Simulation summary

AlH2(Me-amd) adsorbed on Al/Ru-terminated RuAl(110), Me-amd: N,N'-dimethylacetamidinate; rev-vdW-DF2 (remark: this method missed its lab check on binding energies); harmonic-oscillator adsorption free energy at 10 Pa, 200 °C: -2.63 eV; harmonic-oscillator adsorption free energy at 10 Pa, 300 °C: -2.37 eV; harmonic-oscillator adsorption free energy at 10 Pa, 400 °C: -2.11 eV
CH3I adsorbate on Pt(111); optB88-vdW//rev-vdW-DF2 (remark: the same calculation in rev-vdW-DF2 missed its lab check on binding energies); harmonic-oscillator adsorption free energy at 10 Pa, 200 °C: 0.07 eV; harmonic-oscillator adsorption free energy at 10 Pa, 300 °C: 0.29 eV; harmonic-oscillator adsorption free energy at 10 Pa, 400 °C: 0.52 eV
Al(CH3)3 on Al-terminated Ni2Al3(10-11); r2SCAN+rVV10//rev-vdW-DF2 (remark: the same calculation in rev-vdW-DF2 missed its lab check on binding energies; some starts fell apart, so it may be short-lived); harmonic-oscillator adsorption free energy at 10 Pa, 200 °C: 0.03 eV; harmonic-oscillator adsorption free energy at 10 Pa, 300 °C: 0.29 eV; harmonic-oscillator adsorption free energy at 10 Pa, 400 °C: 0.56 eV
CH3CH2CH2CH3 adsorbed on Al/Cu-terminated θ-CuAl2(101); optB88-vdW//rev-vdW-DF2 (remark: the same calculation in rev-vdW-DF2 missed its lab check on binding energies); harmonic-oscillator adsorption free energy at 10 Pa, 200 °C: 0.67 eV; harmonic-oscillator adsorption free energy at 10 Pa, 300 °C: 0.89 eV; harmonic-oscillator adsorption free energy at 10 Pa, 400 °C: 1.10 eV